polar o-HfO₂ with 3.12% of the cations replaced by Sn (zero stress, single Hf₃₁SnO₆₄ SQS, single domain, axis 1 ∥ long axis, axis 3 ∥ P (fluorite reference)) was studied in DFT (r2SCAN) (remark: not checked against measurements), where its piezoelectric constant e33 equals -1.42 C/m², its piezoelectric constant e31 equals -2.11 C/m², its piezoelectric constant e32 equals -1.54 C/m², its piezoelectric constant e15 equals -0.35 C/m² and its piezoelectric constant e24 equals 0.58 C/m².